Simulation summary

crystal	symmetry	case	theory	remark	result
TaWC2	R-3m	+1.2% uniaxial strain along [0001]	DFT (PBEsol)	-	DOS near E_F (about ±0.2 eV) 0.380 states/eV per atom; average Fermi velocity 7.485 10⁵ m/s
MgGeN2	R3m	-	DFT (PBEsol)	-	C33 304.6 GPa; C44 51.93 GPa; ν_VRH 0.285; polycrystalline longitudinal sound velocity 7.328 km s⁻¹; transverse acoustic velocity v_T in polycrystalline form 4.018 km s⁻¹; θ_D^el 583.1 K
ordered WS₁.₅Se₀.₅	P3m1	+1% biaxial strain in the (0001) plane, other dimensions held	PBE+D3(BJ)	doubtful	ε(0) 12.2
CaPb2	P63/mmc	-1% biaxial strain in the (0001) plane	DFT (PBEsol)	-	DOS near E_F (about ±0.2 eV) 0.456 states/eV per atom; E_strained − E_unstrained 2.206 meV per atom; ⟨σ_∥⟩ (tension positive) -1.201 GPa
antiperovskite K₃OCl	-	-	GW (G₀W₀@PBE)	-	calculated lowest direct band-gap energy E_dir 2.832 eV
zinc-blende germanium carbide	F-43m	-	MACE-MPA-0 (machine-learned potential)	-	total-energy difference E − E_Cm -308.9 meV per atom
InVSe4	P21/c	+1% uniaxial strain along [010], other dimensions held	DFT (PBEsol)	-	net spin moment 0.25 μ_B/atom
Cu₂Sc₂S₃Se	C2	-	PET-OMat-S (machine-learned potential)	-	lowest zone-center optical phonon frequency (negative if imaginary) 55.67 cm⁻¹
ellisite (Tl₃AsS₃)	-	at 2 GPa	GW (G₀W₀@PBEsol)	-	calculated lowest direct band-gap energy E_dir 1.282 eV
Pd3Ag3Sn2	Pmm2	-	MACE-MPA-0 (machine-learned potential)	-	mean atomic volume 17.8 Å³/atom
titanium(III) nitride	-	+1.5% biaxial strain in the (110) plane, other dimensions held	GFN1-xTB (tight binding)	-	E_strained − E_unstrained 8.171 meV per atom; ⟨σ_∥⟩ (tension positive) 7.482 GPa
ZrSi₂O₆	C222	-	DFT (PBE)	-	enthalpy of formation -2.87 eV/atom